Simulation summary

Task: estimate the r²SCAN result for Eu5Ru2O12 (C2/m).
Answer: root-mean-square displacement of Eu along one axis at 0 K 0.031 Å, root-mean-square displacement of Ru along one axis at 0 K 0.031 Å and root-mean-square displacement of O along one axis at 0 K 0.056 Å

Task: estimate the r²SCAN result for NdS2 (P21/c).
Answer: electron Fröhlich coupling constant 0.918, electron polaron binding energy 29 meV, polaron effective mass m*p (electron) 0.45 m₀, hole polaron coupling constant (Froehlich alpha) 1.23, hole-polaron binding energy Eb 39 meV and m_pol (holes) 0.68 m₀

Task: estimate the HSE06 with spin–orbit coupling result for holes in Na2[B(OH)4]Cl (P4/nmm).
Answer: Seebeck coefficient (1e+18 cm⁻³ doping, 300 K) 726 μV K⁻¹, Seebeck coefficient (1e+19 cm⁻³ doping, 300 K) 528 μV K⁻¹, Seebeck coefficient (1e+20 cm⁻³ doping, 300 K) 330 μV K⁻¹ and Seebeck coefficient (1e+21 cm⁻³ doping, 300 K) 143 μV K⁻¹

Q: What does r2SCAN+rVV10 and r2SCAN give for ordered MgSe0.75S0.25 (Pmn21) (remark: signs depend on the cell's orientation)?
A: The e15 component of the piezoelectric stress tensor is 0.17 C m⁻², the e24 component of the piezoelectric stress tensor is 0.17 C m⁻², the e31 component of the piezoelectric stress tensor is 0.22 C m⁻², the e32 component of the piezoelectric stress tensor is 0.23 C m⁻² and the e33 component of the piezoelectric stress tensor is -0.52 C m⁻².

Task: estimate the r2SCAN with spin–orbit coupling result for BaNiN3 (C2/m) (remark: The undoped crystal's own electrons and holes change the coefficient by 10 μV/K or more up to 10¹⁹ per cm³ at 600 K and up to 10²⁰ at 900 K, and the second set's often at heavier doping and lower temperature too. Those values, of which some even have their sign reversed, hang on the gap, and on giving electrons and holes the same relaxation time. r2SCAN usually makes a gap too narrow. HSE06 gives these bands a gap of 1.66 eV; The holes are so heavy that they may hop rather than move in bands, which the calculation assumes).
Answer: relaxation-time-normalized conductivity at 300 K (undoped, third-highest principal value) 2.2e-05 ×10¹⁸ per Ω m s, relaxation-time-normalized conductivity at 600 K (undoped, third-highest principal value) 0.011 ×10¹⁸ per Ω m s and relaxation-time-normalized conductivity at 900 K (undoped, third-highest principal value) 0.092 ×10¹⁸ per Ω m s

Q: What does r²SCAN give for L12 TaRh3 (temp. 300 K)?
A: The cubic-to-harmonic force ratio in percent at classical thermal displacements is 13, the percent 4-phonon contribution to τ⁻¹ of heat-carrying phonons is 18 and the off-diagonal contribution to lattice thermal conductivity in percent is 1.

Q: What does r2SCAN and HSE06 give for La3FeGaS7 (P63) (remark: signs depend on the cell's orientation)?
A: The e14 component of the piezoelectric stress tensor is 0.08 C m⁻², the e15 component of the piezoelectric stress tensor is -0.12 C m⁻², the e31 component of the piezoelectric stress tensor is -0.22 C m⁻² and the e33 component of the piezoelectric stress tensor is 1.71 C m⁻².

Task: estimate the r2SCAN with spin–orbit coupling result for BaAgAuGeSe4 (C2) (remark: The undoped crystal's own electrons and holes change the coefficient by 10 μV/K or more up to 10¹⁸ per cm³ at 600 K and up to 10¹⁹ at 900 K, and the second set's often at heavier doping and lower temperature too. Those values hang on the gap, and on giving electrons and holes the same relaxation time. r2SCAN usually makes a gap too narrow. HSE06 gives these bands a gap of 0.81 eV).
Answer: intrinsic σ/τ at 300 K 0.00063 ×10¹⁸ per Ω m s, intrinsic σ/τ at 600 K 0.073 ×10¹⁸ per Ω m s and intrinsic σ/τ at 900 K 0.46 ×10¹⁸ per Ω m s